| Formula | Case | Theory | Remark | Highest hydrogen mode frequency, harmonic [cm^-1] | Bader charge of the hydrogen atom [e] |
|---|---|---|---|---|---|
| an O vacancy holding one H in amorphous In-Zn oxide (In:Zn = 5:1) | charge +1, with H bonded to In at 1.78 Å, In at 2.29 Å, and 2.63 Å from the nearest O | r²SCAN | a learned potential made the glass; this method's wavenumbers just missed their lab check | 1547 | -0.44 |
| O vacancy holding one H in amorphous In-Ga oxide (In:Ga = 1:2) | H sitting 1.52 Å from the Ga it is bonded to, first O neighbour of H at 2.22 Å, defect in the -1 charge state | r²SCAN | a learned potential made the glass; this method's wavenumbers just missed their lab check | 2141 | -0.39 |
| interstitial H in amorphous In-Ga oxide (In:Ga = 1:5) | charge -1, with H bonded to Ga at 1.53 Å, and 2.38 Å from the nearest O | r²SCAN | a learned potential made the glass; this method's wavenumbers just missed their lab check | 2076 | -0.35 |
| O vacancy holding one H in amorphous In-Zn oxide (In:Zn = 1:1) | charge +1, with H bonded to Zn at 1.88 Å, In at 1.90 Å, Zn at 1.93 Å, and 2.83 Å from the nearest O | r²SCAN | a learned potential made the glass; this method's wavenumbers just missed their lab check | 1226 | -0.46 |
| O vacancy holding one H in amorphous In-Zn oxide (In:Zn = 2:1) | charge -1, with H bonded to Zn at 1.80 Å, In at 1.92 Å, Zn at 2.15 Å, and 2.60 Å from the nearest O | r²SCAN | a learned potential made the glass; this method's wavenumbers just missed their lab check | 1354 | -0.49 |
| interstitial H in amorphous In-Ga-Zn-O with an In:Ga:Zn atomic ratio of 1:3:6 | charge state -1, H bonded to two Ga atoms (1.57 and 1.78 Å), closest O 2.45 Å away from H | r²SCAN | a learned potential made the glass; this method's wavenumbers just missed their lab check | 2029 | -0.45 |
| an O vacancy holding one H in amorphous Ga-Zn oxide (Ga:Zn = 5:1) | charge +1, with H bonded to Ga at 1.67 Å, Ga at 1.69 Å, and 2.78 Å from the nearest O | r²SCAN | a learned potential made the glass; this method's wavenumbers just missed their lab check | 1711 | -0.45 |
| interstitial H in amorphous In-Ga-Zn-O with an In:Ga:Zn atomic ratio of 1:1:4 | charge state -1, H bonded to two Zn atoms (1.65 and 2.03 Å), closest O 2.49 Å away from H | r²SCAN | a learned potential made the glass; this method's wavenumbers just missed their lab check | 1484 | -0.47 |
| O vacancy occupied by a single H atom in amorphous In-Ga-Zn-O (In:Ga:Zn = 4:1:1) | +1 charge state, H coordinated by three In (2.06, 2.12, 2.19 Å) and 2.71 Å from the closest O | r²SCAN | a learned potential made the glass; this method's wavenumbers just missed their lab check | 1061 | -0.51 |
| O vacancy occupied by a single H atom in amorphous In-Ga-Zn-O (In:Ga:Zn = 1:2:1) | defect charge -1, H bridging Ga and In at 1.56 and 2.22 Å respectively, H to nearest O 2.48 Å | r²SCAN | a learned potential made the glass; this method's wavenumbers just missed their lab check | 1950 | -0.42 |
| an O vacancy holding one H in amorphous In-Ga-Zn oxide (In:Ga:Zn = 1:3:2) | charge -1, with H bonded to Ga at 1.69 Å, Zn at 1.85 Å, Zn at 1.87 Å, and 2.23 Å from the nearest O | r²SCAN | a learned potential made the glass; this method's wavenumbers just missed their lab check | 1480 | -0.47 |
| hydrogen interstitial defect in a-In-Zn-O, In/Zn = 1/3 | defect charge -1, H bridging Zn and In at 1.67 and 1.79 Å respectively, H to nearest O 2.51 Å | r²SCAN | a learned potential made the glass; this method's wavenumbers just missed their lab check | 1792 | -0.41 |
| interstitial H in amorphous In-Ga-Zn-O with an In:Ga:Zn atomic ratio of 10:1:1 | charge state -1, H bonded to two In atoms (1.76 and 2.13 Å), closest O 2.84 Å away from H | r²SCAN | a learned potential made the glass; this method's wavenumbers just missed their lab check | 1624 | -0.38 |
| an O vacancy holding one H in amorphous In2O3 | charge +1, with H bonded to In at 1.94 Å, In at 2.03 Å, and 2.48 Å from the nearest O | r²SCAN | a learned potential made the glass; this method's wavenumbers just missed their lab check | 1323 | -0.49 |
| substitutional H on an O site (H_O) in low-density amorphous InGaZnO<sub>4</sub> (5.53 g/cm³) | defect charge +1, H bridging Ga and In at 1.65 and 2.27 Å respectively, H to nearest O 2.57 Å | r²SCAN | a learned potential made the glass; this method's wavenumbers just missed their lab check | 1565 | -0.45 |
| interstitial H in amorphous In-Ga-Zn oxide (In:Ga:Zn = 3:1:2) | charge -1, with H bonded to In at 1.74 Å, and 2.53 Å from the nearest O | r²SCAN | a learned potential made the glass; this method's wavenumbers just missed their lab check | 1682 | -0.37 |
| O vacancy occupied by a single H atom in amorphous In-Ga-Zn-O (In:Ga:Zn = 3:2:1) | charge -1, with H bonded to Ga at 1.66 Å, Zn at 1.83 Å, In at 2.30 Å, and 2.43 Å from the nearest O | r²SCAN | a learned potential made the glass; this method's wavenumbers just missed their lab check | 1626 | -0.49 |
| O vacancy holding one H in amorphous In-Ga oxide (In:Ga = 3:1) | charge state -1, H bonded to two In atoms (1.78 and 2.36 Å), closest O 2.54 Å away from H | r²SCAN | a learned potential made the glass; this method's wavenumbers just missed their lab check | 1599 | -0.44 |
| O vacancy holding one H in amorphous In-Zn oxide (In:Zn = 1:5) | charge state +1, H bonded to two Zn atoms (1.66 and 1.81 Å), closest O 2.73 Å away from H | r²SCAN | a learned potential made the glass; this method's wavenumbers just missed their lab check | 1448 | -0.45 |
| O vacancy holding one H in amorphous In-Sn oxide (In:Sn = 9:1) | charge state -1, H bonded to two Sn atoms (1.71 and 2.21 Å), closest O 2.52 Å away from H | r²SCAN | a learned potential made the glass; this method's wavenumbers just missed their lab check | 1865 | -0.39 |
| O vacancy holding one H in amorphous Ga-Zn oxide (Ga:Zn = 1:5) | charge state -1, H bonded to two Zn atoms (1.69 and 1.74 Å), closest O 2.42 Å away from H | r²SCAN | a learned potential made the glass; this method's wavenumbers just missed their lab check | 1482 | -0.49 |
| interstitial H in amorphous In-Ga-Zn-O with an In:Ga:Zn atomic ratio of 4:2:3 | charge state -1, H bonded to two In atoms (1.82 and 2.02 Å), closest O 2.48 Å away from H | r²SCAN | a learned potential made the glass; this method's wavenumbers just missed their lab check | 1520 | -0.43 |
| O vacancy occupied by a single H atom in amorphous In-Ga-Zn-O (In:Ga:Zn = 3:1:1) | defect charge -1, H bridging Zn and In at 1.66 and 2.01 Å respectively, H to nearest O 2.66 Å | r²SCAN | a learned potential made the glass; this method's wavenumbers just missed their lab check | 1415 | -0.49 |
| interstitial H in amorphous In-Ga-Zn-O with an In:Ga:Zn atomic ratio of 5:1:3 | defect charge -1, H bridging Zn and In at 1.72 and 1.97 Å respectively, H to nearest O 2.50 Å | r²SCAN | a learned potential made the glass; this method's wavenumbers just missed their lab check | 1298 | -0.45 |
| interstitial H in amorphous In-Ga-Zn oxide (In:Ga:Zn = 2:1:1) | charge -1, with H bonded to In at 1.95 Å, In at 1.95 Å, and 2.73 Å from the nearest O | r²SCAN | a learned potential made the glass; this method's wavenumbers just missed their lab check | 1418 | -0.48 |
| interstitial H in amorphous In-Ga-Zn-O with an In:Ga:Zn atomic ratio of 2:1:3 | defect charge -1, H bridging Zn and In at 1.67 and 1.96 Å respectively, H to nearest O 2.57 Å | r²SCAN | a learned potential made the glass; this method's wavenumbers just missed their lab check | 1561 | -0.47 |
| O vacancy occupied by a single H atom in amorphous In-Sn-Zn-O (In:Sn:Zn = 3:1:2) | defect charge +1, H bridging Sn and In at 1.85 and 1.94 Å respectively, H to nearest O 2.46 Å | r²SCAN | a learned potential made the glass; this method's wavenumbers just missed their lab check | 1652 | -0.48 |
| hydrogen interstitial defect in a-Ga-Zn-O, Ga/Zn = 2/1 | charge state -1, H bonded to two Zn atoms (1.65 and 1.75 Å), closest O 2.64 Å away from H | r²SCAN | a learned potential made the glass; this method's wavenumbers just missed their lab check | 1620 | -0.45 |
| O vacancy occupied by a single H atom in amorphous In-Ga-Zn-O (In:Ga:Zn = 1:1:2) | defect charge -1, H bridging Zn and Ga at 1.64 and 2.02 Å respectively, H to nearest O 2.39 Å | r²SCAN | a learned potential made the glass; this method's wavenumbers just missed their lab check | 1600 | -0.49 |
| O vacancy filled by one H in amorphous Ga<sub>2</sub>O<sub>3</sub> | charge state -1, H bonded to two Ga atoms (1.60 and 2.13 Å), closest O 2.39 Å away from H | r²SCAN | a learned potential made the glass; this method's wavenumbers just missed their lab check | 1772 | -0.47 |
| interstitial H in amorphous In-Ga-Zn-O with an In:Ga:Zn atomic ratio of 2:1:2 | H sitting 1.80 Å from the In it is bonded to, first O neighbour of H at 2.58 Å, defect in the -1 charge state | r²SCAN | a learned potential made the glass; this method's wavenumbers just missed their lab check | 1508 | -0.44 |
| O vacancy occupied by a single H atom in amorphous In-Ga-Zn-O (In:Ga:Zn = 5:1:6) | charge state +1, H bonded to two Zn atoms (1.64 and 1.74 Å), closest O 2.65 Å away from H | r²SCAN | a learned potential made the glass; this method's wavenumbers just missed their lab check | 1687 | -0.47 |